Simulation summary

* the gas-phase abstraction Rh(Me-amd)(CO)2 + Br → Rh(CH3NC(CH3)NCH2)(CO)2 + HBr, Me-amd: N,N'-dimethylacetamidinate: ωB97X-D3(BJ) ΔS_r(T = 298 K, P = 1 bar) 17.1 J/(mol K), ΣZPE(products) − ΣZPE(reactants) -16.4 kJ mol⁻¹
* gas-phase oxidative addition Ru(cymene) + H2S → RuH(cymene)(SH), cymene: p-cymene: ωB97X-D3(BJ) (ωB97X-V for some structures) ΔS_r(T = 298 K, P = 1 bar) -173.8 J/(mol K), ΣZPE(products) − ΣZPE(reactants) 13.6 kJ mol⁻¹
* gas-phase reaction Ti(NCO)(OMe)3 → Ti(OMe)3 + NCO: PBE0-D3(BJ) (remark: not checked against measurements) reaction entropy change at 298 K, 1 bar 181 J/(mol K)
* gas-phase reaction Ru(dmpd)2 + C6H5OH → Ru(OC6H5)(dmpd) + Hdmpd, second reactant: a molecular model of a phenolic hydroxyl; surface modeled: an oxidised carbon mask, or a resist; Hdmpd: 2,4-dimethyl-1,3-pentadiene, dmpd: 2,4-dimethylpentadienyl: ωB97X-D3(BJ) ΔS_r(T = 298 K, P = 1 bar) 66.2 J/(mol K), ΣZPE(products) − ΣZPE(reactants) -7.5 kJ mol⁻¹
* gas-phase protolysis Hf(N(CH3)2)3Cp + N2H4 → Hf(N(CH3)2)2(NH2NH)Cp + HN(CH3)2: ωB97X-D3(BJ) ΔS_r(T = 298 K, P = 1 bar) -2.9 J/(mol K), ΣZPE(products) − ΣZPE(reactants) 2.1 kJ mol⁻¹
* the gas-phase reaction HCl + Si(NH2)(OSiH3)3 → NH3 + SiCl(OSiH3)3, second reactant: a molecular model of an amino group on oxide; surface modeled: silicon oxynitride: ωB97X-D3(BJ) ΔS_r(T = 298 K, P = 1 bar) 0.8 J/(mol K)
* the gas-phase protolysis Ru(CH3)Cp(CO)2 + HI → Ru(CH3)I(CO)2 + CpH: ωB97X-D3(BJ) ΔS_r(T = 298 K, P = 1 bar) 53.1 J/(mol K), ΣZPE(products) − ΣZPE(reactants) 7.6 kJ mol⁻¹
* gas-phase ligand exchange AlF3 + Al(N(CH3)2)3 → Al(N(CH3)2)F2 + Al(N(CH3)2)2F: ωB97X-D3(BJ) ΔS_r(T = 298 K, P = 1 bar) 28.0 J/(mol K), ΣZPE(products) − ΣZPE(reactants) 1.1 kJ mol⁻¹
* the gas-phase insertion GeH4 + SiF2 → GeH3SiHF2: ωB97X-D3(BJ) ΔS_r(T = 298 K, P = 1 bar) -132.8 J/(mol K), ΣZPE(products) − ΣZPE(reactants) 10.2 kJ mol⁻¹
* gas-phase ligand-exchange reaction InF3 + SiH(CH3)3 → InHF2 + SiF(CH3)3: ωB97X-D3(BJ) ΔS_r(T = 298 K, P = 1 bar) 3.9 J/(mol K), ΣZPE(products) − ΣZPE(reactants) -3.2 kJ mol⁻¹
* oxidative addition reaction IrH(PF3)3 + N2H4 → IrH(NH2)2(PF3)3 in the gas phase: ωB97X-D3(BJ) (remark: a species has a lower, rearranged form; a species is a high-lying triplet, not what would really form) ΔS_r(T = 298 K, P = 1 bar) -132.5 J/(mol K), ΣZPE(products) − ΣZPE(reactants) -7.5 kJ mol⁻¹